Crystal; Symmetry; System; Theory; Remark; Result
chalcopyrite CdGeAs₂; I-42d; -; DFT (PBEsol); -; maximum phonon frequency at Γ (simulation cell) 258.0 cm⁻¹
Mg₂CdZnTe₄; Cm; uniaxial strain ∥ [010]: -1.5%; DFT (PBEsol); -; "strain energy 0.930 meV per atom; uniaxial stress (tension positive) -0.622 GPa"
CdZn₃Se₃Te; Cm; uniaxial strain ∥ [001]: +3%; HSE06 hybrid DFT; -; lowest optical phonon frequency at Γ (imaginary shown as negative) 35.89 cm⁻¹
Ta2Fe; P-3m1; at 2.5 GPa; r2SCAN meta-GGA; without LO-TO splitting; maximum zone-center phonon frequency (no LO-TO splitting) 231 cm⁻¹
LaZnCu₄; F-43m; -; DFT-LDA; -; average volume per atom 15 Å³ per atom
ZrS₂; R-3m; -; r2SCAN+rVV10; -; average volume per atom 23 Å³ per atom
Al₃AsSb₂; I-4m2; uniaxial strain ∥ [001]: -1.5%; r2SCAN meta-GGA; -; average volume per atom 27 Å³ per atom
TiCoSi; P4/nmm; 15 GPa; BEEF-vdW; -; electronic DOS in a window of about ±0.2 eV centered on the Fermi energy 0.813 states/eV per atom
Mg₅CdPt₄Au₂; I4/mmm; 15 GPa; OFR2; -; average volume per atom 15 Å³ per atom
BaSrSc2S6; Cm; -; DFT (PBEsol); doubtful; electron effective mass m* 0.86 m₀
Co2FeAl; Fm-3m; -; DFT (PBEsol); -; average volume per atom 11 Å³ per atom
SrLa2Al2; Cmmm; -; HISS; -; theoretical energy band gap 0.0 eV
In2AlNAs2; P3m1; -; r2SCAN meta-GGA; -; lowest optical phonon frequency at Γ (imaginary shown as negative) 51.56 cm⁻¹
Al₄PAs₂Sb; I-42m; -; DFT (PBEsol); -; theoretical E_g (direct) 1.075 eV
Ti₃Mn₂Fe; P4/mmm; -3% isotropic strain within the (001) plane; DFT (PBEsol); -; "unit cell dimension a 2.845 Å; c 8.994 Å; density 7.057 g/cc; average nearest-neighbor distance 2.507 Å; min. Fe–1NN distance 2.506 Å; longest Fe–neighbour distance in the first coordination sphere 2.506 Å"
Cd₄SSe₂Te; R3m; -; HSE06 hybrid DFT; -; electronic DOS in a window of about ±0.2 eV centered on the Fermi energy 0.106 states/eV per atom
GaAl₃As₂Bi₂; P3m1; -; DFT (PBEsol); -; theoretical energy band gap 0.0 eV
ZnCd₄S₄Te; I-4; -; HSE06 hybrid DFT; -; bulk elastic modulus 57 GPa
CaIn2O4; Fd-3m; -; SevenNet-l3i5+D3(BJ) (machine-learned potential); -; average volume per atom 14 Å³ per atom
Ga₂FeAsS₃; Cm; -; SevenNet-0 (machine-learned potential); not the ground state; ΔH_f -0.4 eV atom⁻¹
Mg₄CuGa; I422; +1.5% isotropic strain within the (100) plane; r2SCAN meta-GGA; -; "electronic DOS in a window of about ±0.2 eV centered on the Fermi energy 0.334 states/eV per atom; mean biaxial stress (tension positive) 0.787 GPa"
Be₂SSe; P-4m2; -; PET-OMAD-S+D3(BJ) (machine-learned potential); -; "average lattice thermal conductivity at 300 K 105.7 W/mK; κ_L (⊥ c, 300 K) 119.8 W/mK; lattice thermal conductivity κ_L along c at 300 K 77.42 W/mK; isotropic average of the lattice thermal conductivity tensor at 300 K in the absence of isotopic disorder 146.5 W/mK"
PdAu; C2/m; -; PET-MAD-S 1.6 (machine-learned potential); -; average volume per atom 16 Å³ per atom
Ca4Au; Pm-3m; on the lattice of Ca4Ni; r2SCAN-L; -; electronic DOS in a window of about ±0.2 eV centered on the Fermi energy 0.925 states/eV per atom